BaAg₅(0001) on top of YCu₅(0001) was studied in r2SCAN+rVV10, where its work of separation equals 2.57 J/m², its shortest distance across equals 2.60 Å and its contact potential equals -0.41 eV. VN(100) on top of LaLuO₃(100) was studied in r2SCAN+rVV10 (remark: this method failed a lab check: work of separation), where its work of separation equals 1.26 J/m². Within r2SCAN+rVV10, Cu₂GeTe₃(010) on top of rhombohedral CuAlO₂(01-12) (remark: this method failed a lab check: work of separation) is found to have a work of separation of 0.66 J/m². Within r2SCAN+rVV10, Ba₂Nb₅O₉(001) on top of Ca(100) is found to have a work of separation of 1.59 J/m², a shortest distance across of 2.31 Å and a contact potential of 0.26 eV. the Na(110)–GaN(10−10) interface was studied in r2SCAN+rVV10 (remark: this method failed its lab check), where its work of separation equals 1.07 J/m², its work of adhesion (at most twice the metal's surface energy) equals 0.53 J/m² and its contact angle equals 0 degrees. PdAs₂(111) on top of SrF₂(111) was studied in r2SCAN+rVV10 (remark: this method failed a lab check: work of separation), where its work of separation equals 0.56 J/m². R-3m SrCN2(01-12) on I41/amd TiO2(112) was studied in r2SCAN+rVV10, where its work of separation equals 0.75 J/m², its shortest distance across equals 2.05 Å and its interface dipole equals -2.17 eV. SmSF(001) on top of Th₃N₄(0001) was studied in r2SCAN+rVV10, where its work of separation equals 1.10 J/m², its shortest distance across equals 2.18 Å and its interface dipole equals 0.65 eV. Within r2SCAN+rVV10, Ir(111) on BaF2(111) (fluorite structure) (remark: this method failed a lab check: a work of adhesion's change between two substrates) is found to have a work of separation of 0.55 J/m², a work of adhesion (at most twice the metal's surface energy) of 0.55 J/m² and a contact angle of 144 degrees. Within r2SCAN+rVV10, Mg(10-10) on top of AgCd₂GaS₄(010) (remark: this method failed a lab check: work of separation) is found to have a work of separation of 0.94 J/m². Within r2SCAN+rVV10, tetragonal GeO₂(110) on top of InGaAs₂(100) [zincblende (110)] is found to have a work of separation of 1.31 J/m², a shortest distance across of 2.16 Å and an interface dipole of 1.77 eV. NiSi(111) on top of TiAlN₂(001) [rock salt (100)] was studied in r2SCAN+rVV10, where its work of separation equals 2.99 J/m², its shortest distance across equals 1.95 Å and its contact potential equals 2.86 eV.